## tetragonal Al<sub>6</sub>TaTi [P4/mmm, No. 123]
r2SCAN results
net magnetic moment μ: 0.00 Bohr magnetons per atom

## tetragonal PtCaGe [I4<sub>1</sub>md, No. 109]
r2SCAN results
net magnetic moment μ: 0.00 Bohr magnetons per atom